Simulation summary

Crystal & Symmetry & Case & Functional & Result & measured \\
\hline
O$_6$SnTe$_2$ & P-3 & - & PBE & D$_{calc}$ 4.28 g/cm3; atomization energy per atom 4.08 eV/atom & - \\
F$_3$FeRb & R-3m & - & r²SCAN+rVV10 & D$_{calc}$ 4.48 g/cm3; formation energy with respect to competing phases 33 meV per atom; atomization energy per atom 4.37 eV/atom & - \\
Fe3CuN & Pm-3m & - & PBE & D$_{calc}$ 7.51 g/cm3; formation energy with respect to competing phases 35 meV per atom; atomization energy per atom 4.73 eV/atom; DOS at the Fermi level 1.11 per eV per atom & - \\
AsF$_8$Sb & P1 & - & r²SCAN+D4 & D$_{calc}$ 3.77 g/cm3 & - \\
Ni$_3$Sb$_4$Zr$_3$ & I-43d & - & r²SCAN+rVV10 & D$_{calc}$ 8.36 g/cm3; formation energy with respect to competing phases -5 meV per atom; atomization energy per atom 5.12 eV/atom & - \\
AsF5 & P63/mmc & - & rev-vdW-DF2 & D$_{calc}$ 3.10 g/cm3; formation energy with respect to competing phases -195 meV per atom & - \\
Ca$_2$MoO$_6$Sr & P2$_1$/c & - & r²SCAN & D$_{calc}$ 4.38 g/cm3; formation energy with respect to competing phases 84 meV per atom; atomization energy per atom 5.73 eV/atom & - \\
SrCN$_3$H$_3$ & P6$_3$/m & - & PBE & D$_{calc}$ 2.57 g/cm3; formation energy with respect to competing phases 60 meV per atom; atomization energy per atom 4.54 eV/atom & - \\
Li4Cr5O11 & C2/m & - & r²SCAN & D$_{calc}$ 4.20 g/cm3; atomization energy per atom 5.01 eV/atom; DOS at the Fermi level 0.312 per eV per atom & - \\
Y4B7C9 & Pm & - & PBE & D$_{calc}$ 4.30 g/cm3; formation energy with respect to competing phases 16 meV per atom; atomization energy per atom 6.96 eV/atom; DOS at the Fermi level 0.21 per eV per atom & - \\
HNaO & P2$_1$/c & - & r²SCAN+rVV10 & D$_{calc}$ 2.32 g/cm3; formation energy with respect to competing phases -141 meV per atom; atomization energy per atom 3.58 eV/atom & HNaO (Cmcm): density 2.03 g/cm³, cohesive energy 3.4539 eV per atom (enthalpy of atomisation at 298 K) \\
Br$_3$FeTl & Imma & - & r²SCAN+U+rVV10 & D$_{calc}$ 5.97 g/cm3; formation energy with respect to competing phases 53 meV per atom & - \\
NaMnF4 & C2/c & - & r²SCAN+U+rVV10 & D$_{calc}$ 3.57 g/cm3; formation energy with respect to competing phases 20 meV per atom & - \\
YCu3Te3 & R-3 & - & r²SCAN & D$_{calc}$ 6.58 g/cm3; formation energy with respect to competing phases 36 meV per atom; atomization energy per atom 3.84 eV/atom & YCu3Te3 (trigonal, P-3): density 6.4 g/cm³ (pycnometric) \\
MnTcSb2O6 & R3 & - & r²SCAN & D$_{calc}$ 5.00 g/cm3; formation energy with respect to competing phases 49 meV per atom; atomization energy per atom 4.72 eV/atom & - \\
As$_3$CuK$_3$Zn$_2$ & P-62m & - & r²SCAN & D$_{calc}$ 3.82 g/cm3; formation energy with respect to competing phases 39 meV per atom; atomization energy per atom 2.50 eV/atom; DOS at the Fermi level 0.20 per eV per atom & - \\
GaIrO4 & Cmmm & no spin & r²SCAN & D$_{calc}$ 8.69 g/cm3; atomization energy per atom 4.86 eV/atom; DOS at the Fermi level 0.427 per eV per atom & - \\
BeFeH$_6$Mg & R3 & - & r²SCAN & D$_{calc}$ 2.55 g/cm3; atomization energy per atom 2.84 eV/atom & - \\
Br$_2$Li$_5$N & P4/mmm & - & PBE & D$_{calc}$ 2.09 g/cm3; formation energy with respect to competing phases 125 meV per atom; atomization energy per atom 2.88 eV/atom & - \\
perovskite F$_3$MnTl & - & - & r²SCAN+U & D$_{calc}$ 6.88 g/cm3; formation energy with respect to competing phases -25 meV per atom & density 6.79 g/cm³ (cubic perovskite) \\
EuGeO$_6$Sb & P312 & - & r²SCAN & D$_{calc}$ 6.50 g/cm3; formation energy with respect to competing phases -5 meV per atom; atomization energy per atom 5.01 eV/atom & - \\
F$_6$Fe$_2$Li & Cmmm & - & r²SCAN+U & D$_{calc}$ 3.77 g/cm3; formation energy with respect to competing phases 13 meV per atom & - \\
AgBiC$_2$Lu$_6$ & Fm-3m & - & r²SCAN & D$_{calc}$ 10.81 g/cm3; atomization energy per atom 5.22 eV/atom; DOS at the Fermi level 0.21 per eV per atom & - \\
F$_6$Lu$_3$O$_4$P & C222 & - & r²SCAN+rVV10 & D$_{calc}$ 6.85 g/cm3; formation energy with respect to competing phases 137 meV per atom; atomization energy per atom 6.26 eV/atom & - \\